{"formula": "Zn4Sn4Te7Se", "sg": "Cm", "xc": "DFT (LDA)", "remark": "doubtful: it includes the strain energy of another functional's geometry", "enthalpy of formation [eV per atom]": -0.18}
{"formula": "Co6Ir6WMoTa2", "sg": "Imm2", "xc": "hybrid DFT (HSE06)", "remark": "doubtful: it includes the strain energy of another functional's geometry", "enthalpy of formation [eV per atom]": -0.08}
{"formula": "Al2NbHf3C2", "sg": "P3m1", "xc": "hybrid DFT (HSE06)", "remark": "doubtful: it includes the strain energy of another functional's geometry", "enthalpy of formation [eV per atom]": -0.76}
{"formula": "Sc6Sb3AsSe2", "sg": "C2/m", "xc": "hybrid DFT (HSE06)", "remark": "doubtful: it includes the strain energy of another functional's geometry", "enthalpy of formation [eV per atom]": -1.43}
{"formula": "Mg5Zr2Ta2", "sg": "Immm", "xc": "optB88-vdW", "remark": "doubtful: it includes the strain energy of another functional's geometry", "enthalpy of formation [eV per atom]": 0.10}
{"formula": "NbTa3Na4Se6Te2", "sg": "Cm", "xc": "DFT-PBEsol", "enthalpy of formation [eV per atom]": -0.87}
{"formula": "Ga2Sc4Ge3O15", "sg": "Cc", "xc": "DFT (r2SCAN)", "enthalpy of formation [eV per atom]": -2.72}
{"formula": "Ta2Hf2Se2TeS5", "sg": "Cm", "xc": "DFT (r2SCAN)", "remark": "doubtful: it includes the strain energy of another functional's geometry", "enthalpy of formation [eV per atom]": -1.29}
{"formula": "Ti4Hf3C7", "sg": "R-3m", "xc": "DFT-PBEsol", "enthalpy of formation [eV per atom]": -0.92}
{"formula": "SnIrSe4", "sg": "C2/m", "xc": "r2SCAN+D3(BJ)-ATM", "enthalpy of formation [eV per atom]": -0.39}
{"formula": "ZnTiZr4", "sg": "Cmmm", "xc": "mBEEF", "remark": "doubtful: it includes the strain energy of another functional's geometry", "enthalpy of formation [eV per atom]": -0.04}
{"formula": "Zn3Sr", "sg": "C2/m", "xc": "r2SCAN+rVV10", "enthalpy of formation [eV per atom]": -0.19}
{"formula": "Ta2Rh2In", "sg": "I4/mmm", "xc": "r2SCAN+SOC", "remark": "doubtful: it includes the strain energy of another functional's geometry", "enthalpy of formation [eV per atom]": -0.48}
{"formula": "Y2BaO4", "sg": "Fd-3m", "xc": "SevenNet-0 (machine-learned potential)", "enthalpy of formation [eV per atom]": -3.28}
{"formula": "In4SbSe3", "sg": "I4/mmm", "xc": "PET-MAD-S 1.6 (machine-learned potential)", "enthalpy of formation [eV per atom]": -0.47}
{"formula": "Cu3Ru4O12", "sg": "Im-3", "xc": "DFT (r2SCAN)", "enthalpy of formation [eV per atom]": -0.99}